With PET-OMAD-S+D3(BJ) (machine-learned potential), we obtain for Sr2SnO4 [P42/ncm] a volume of 14 Å^3/atom. Calculations on BePb2SnTe4 [P2/m] with MACE-MPA-0 (machine-learned potential) yield a volume of 31 Å^3/atom. Calculations on Pb2CaNBi [P4/mmm] with BEEF-vdW yield a volume of 27 Å^3/atom. Calculations on ordered In0.5Ga0.5Al2Bi2P [Cm] with r²SCAN+D3(BJ) yield a volume of 28 Å^3/atom.